Simulation summary

Calculations on MoTa$_{5}$ [Cmmm] (at p = 8 GPa) with r2SCAN yield a maximum distance from Mo to its first-shell neighbors of 2.807 Å and a (V − V$_{0}$)/V$_{0}$ of -3.502 %.